First-principles data

With r²SCAN+rVV10, we obtain for orthorhombic Bi8PbSe (Imm2) a total magnetic moment per atom of 0.0 μB per atom.

Calculations on monoclinic PtRh (P2/m) with PBEsol yield a volume per atom of 14 A^3/atom.

With r²SCAN+rVV10, we obtain for monoclinic PdSe6V2 (C2/m) a bulk modulus K of 43 GPa.

With Boltzmann equation in r²SCAN, we obtain for RbPaO3 (Pm-3m) (temperature: 300) a mean phonon thermal conductivity at 300 K calculated with the r2SCAN functional of 8 W m-1 K-1, a lattice thermal conductivity along the least conductive direction at 300 K (BTE, r2SCAN) of 7.98 W m-1 K-1, a lattice thermal conductivity anisotropy ratio κ_max/κ_min at 300 K (BTE, r2SCAN) of 1.00, a mean fractional phonon linewidth at T = 300 K from r²SCAN Boltzmann transport calculations of 2.06 % and a relative coherence contribution to the lattice thermal conductivity at 300 K (BTE, r2SCAN) of 3.28 %.

With r²SCAN, we obtain for La2InO (P4/nmm) a shear modulus G of 11 GPa and a tensile modulus of 32 GPa.

Calculations on tetragonal MnN2Si (P41212) with Boltzmann equation in r²SCAN (remark: without scattering by spins) yield a lattice thermal conductivity anisotropy ratio κ_max/κ_min at 300 K (BTE, r2SCAN) of 1.24, a smallest principal value of the lattice thermal conductivity tensor at 300 K calculated with the r²SCAN functional of 16.3 W m-1 K-1 and an average κL at 300 K (BTE, r2SCAN) of 17.63 W m-1 K-1.

With r²SCANh, of the electrons alone, at long wavelengths, we obtain for orthorhombic MgN2Si (Pna21) a refr. index of 1.993 and a refractive index anisotropy (Δn) of 0.028.

With Boltzmann equation in PET-OMat, on a structure that the potential relaxed and DFT didn't, we obtain for monoclinic Mg4O5V (C2/m) (temperature: 300) a mean phonon thermal conductivity κph at 300 K from the Peierls-Boltzmann equation with a learned interatomic potential of 19.88 W m-1 K-1, a lattice thermal conductivity along the most conductive direction at 300 K from the Boltzmann transport equation with a machine-learned potential of 23.71 W m-1 K-1, a LTC in the most thermally resistive direction at 300 K from the phonon Boltzmann equation with MLIP force constants of 15.66 W m-1 K-1, a lattice thermal conductivity anisotropy ratio κ_max/κ_min at 300 K (BTE, machine-learned potential) of 1.51, a κL,avg (300 K, isotopically pure, BTE, MLIP) of 20.81 W m-1 K-1 and a MLIP-predicted mean relative line width of the phonon modes at 300 K from the Peierls-Boltzmann equation of 0.98 %.

Calculations on tetragonal Ba2MoO4 (I4/mmm) with r²SCAN yield an energy width ΔE of the transparent range above the lowest plasmon resonance of 0.28 eV, a chroma in the L*a*b* color space of 20, a lightness in CIE L*a*b* colour space of 51, a CIELAB a* of 6, a b* (yellowness/blueness) of 19 and a minimum plasma frequency over polarization directions of 0.27 eV.

With PBEsol, we obtain for the (20-21) surface of NiAs-type ScTe (P63/mmc) a workfunction of 3.2 eV.

With r²SCAN, we obtain for the (20-23) surface of hexagonal N6NbTa3Zr (P6322) a specific surface energy of 2.4 J m-2.

Calculations on the (102) surface of tetragonal BiO2Zr2 (I4/mmm) with r²SCAN yield a workfunction of 3.6 eV.